{"formula": "ferroelectric orthorhombic hafnium oxide", "case": "substitutional C on the O site (C_O), on the O site with 4 Hf neighbours at a mean 2.18 Å, net spin 0 μB at charge +4 and 1 μB at charge +3, in a metastable form at charge +3", "xc": "HISS", "remark": "it has rearranged away from the named sites; such values missed their lab check", "relaxation energy (charge +4, from the geometry of charge +3) [eV]": 1.50, "Huang Rhys factor (charge +4, from the geometry of charge +3)": 70, "effective phonon energy (charge +4, along the +4/+3 configuration coordinate) [meV]": 18, "relaxation energy (charge +3, from the geometry of charge +4) [eV]": 1.39, "Huang Rhys factor (charge +3, from the geometry of charge +4)": 62, "effective phonon energy (charge +3, along the +4/+3 configuration coordinate) [meV]": 19}
{"formula": "NaCl", "sg": "Fm-3m", "case": "cleavage on the (210) plane, cut between atomic planes 1.25 Å apart, with Na and Cl outermost on both sides", "xc": "PBEsol on rescaled r2SCAN geometries", "remark": "not checked against measurements; may be a few % off, from the grid", "peak traction (in rigid separation, estimated at r2SCAN's peak opening) [GPa]": 3.68}
{"formula": "α-cristobalite SiO2(101) surface with 4.9 single silanols/nm²", "case": "etch step (*NH)SiF3 + HCl(g) → *NH2 + SiClF3(g) (HCl breaking the last Si-N back bond), 1.63 nm² cell", "xc": "HSE06-D3(BJ)//r2SCAN+rVV10 with a CCSD(T) cluster correction", "remark": "r2SCAN+rVV10 missed its lab check on barriers; a higher saddle may lie on the way; the reference surface relaxed to a lower form; the saddle covers only a later part of the step; the saddle covers only part of the step", "reverse barrier (from the adsorbed products) [eV]": 0.14}
{"formula": "hydroxyl-terminated cubic bixbyite Y2O3(111) carrying 3.1 bridging OH groups per nm², after 3.1 OH groups per nm² were each replaced by one Br", "case": "reaction OH(surface) + 1/2 Br2(g) → Br(surface) + 1/2 O2(g) + 1/2 H2(g), 1.94 nm² cell", "xc": "RPBE//r2SCAN+rVV10", "remark": "not checked against measurements", "mean reaction energy (from zero up to this coverage) [eV]": 1.32}
{"formula": "gas-phase dissociative electron attachment e⁻ + Ni(MeCp)F → Ni(MeCp) + F⁻", "xc": "CCSD(T)//ωB97X-D3(BJ)", "remark": "not checked against measurements", "thermochemical threshold energy at 0 K [eV]": 1.95}
{"formula": "near-interface H interstitial in HfSiO4/Si(001)", "case": "0.2 Å into the amorphous HfSiO4 from interface 2, the lower (001) face of Si against HfSiO4, bonded to 1 O at charge +1, bonded to 1 Si at charge -1", "xc": "r2SCAN meta-GGA", "remark": "one site in one model; shallow levels aren't counted; its depth differs with its charge", "stable charge with the Fermi level at the VBM of Si [e]": 1, "stable charge with the Fermi level at the CBM of Si [e]": -1}
{"formula": "CH2OH* on CO-precovered Ir(211), 9.1 CO nm⁻²", "case": "1.09 nm² cell", "xc": "r2SCAN+rVV10//rev-vdW-DF2", "remark": "the same calculation in rev-vdW-DF2 missed its lab check on clean surfaces; the layer rearranges into a higher form than its reference, and a lower one may exist; an adsorbed state may be short-lived", "change in adsorption energy from the clean surface (positive if weaker) [eV]": 1.03}
{"formula": "OH-terminated amorphous Ta2O5 (4.7 OH nm⁻²)", "case": "surface O atom (bonded to Ta, and to Ta of the adsorbate; 1.3 Å below the adsorbate-free surface's top heavy atom) beside the adsorbed product of the step O-H* + Ta(NtBu)(NEt2)3 → O-Ta(NtBu)(NEt2)2* + HNEt2, coverage 0.79 per nm²", "xc": "r2SCAN ΔSCF on r2SCAN+rVV10 geometries", "remark": "its lab check passed, but had no case like this; one small patch, and a learned potential made the glass; the surface is metastable, as it has a lower form; the product may have lower forms", "core-level O 1s binding energy (from the vacuum level of the adsorbate-free surface, calibrated to one measured line) [eV]": 534.27, "core-level O 1s binding-energy shift (relative to the substrate's own line) [eV]": -0.96, "initial-state part of the O 1s shift (relative to the substrate's own line) [eV]": -0.87, "final-state (screening) part of the O 1s shift (relative to the substrate's own line) [eV]": -0.09}